DFT results

MS0 run on ScCo2Ga4 in I4/mmm, at 8 GPa finished: magnetization M = 0.34 μB per atom
LDA+U run on monoclinic In2 Mn1 S2 Se2 in No. 5, 120° spin spiral finished: magnetization M = 0.00 μB per atom